First-principles data

compound; space group; observed; theory; result
AgGaSTe; I212121; -; r2SCAN; average electron effective mass 0.13 m_e
CaSiSeO6; P312; -; r2SCAN; E_form -2.1 eV per atom
Li2HgSiSe3Te; Cm; -; PET-OMat-S (machine-learned potential); atomic volume 26 Å³/atom
kesterite copper cadmium germanium selenide; I-4; Cu2CdGeSe4 (α, stannite type, I-42m): density 5.45 g/cm³; r2SCAN; "mass per unit volume 5.624 g/cc; mean NN distance 2.437 angstrom; lattice parameter along the a axis 5.693 angstrom; unit-cell parameter c 11.44 angstrom; mean Cd-site bond distance (CN = 4) 2.635 angstrom"